DFT results

5-layer stack of WS2 in AbA CaC BcB CaC AbA stacking, sites lettered from the bottom, anions in capitals
functional: rev-vdW-DF2
remark: not checked against measurements
average electrostatic potential at the atoms of layer 2 relative to those of layer 1 (layers numbered from the bottom): 68.8 mV
average electrostatic potential at the atoms of layer 3 relative to those of layer 2 (layers numbered from the bottom): 60.9 mV
average electrostatic potential at the atoms of layer 4 relative to those of layer 3 (layers numbered from the bottom): -60.9 mV
average electrostatic potential at the atoms of layer 5 relative to those of layer 4 (layers numbered from the bottom): -68.8 mV